crystal, space group, system, theory, magnetic moment per atom [μ_B/atom]
Mn7As4, P-6m2, -, PBEsol, 1.45
RuCo2Nb3Si3, Amm2, -, r2SCAN, 0.16
tetragonal Fe2B, -, "(101) surface, 6.4-Å-thick slab", MS2, 1.55
AlCu2Co2, I4/mmm, "(001) surface, 21.3-Å-thick slab", PBEsol, 0.27
Sc3Mn2IrSn3, Amm2, -, PBEsol, 0.68
CrAsTe, Pca21, "(100) surface, 6.3 Å film", HSE12, 1.00
Pt3Ni3Co10, Imm2, -, LDA, 1.25
CrKS2, P-3m1, "(11-20) surface, 5.4-Å-thick slab", PBEsol, 0.52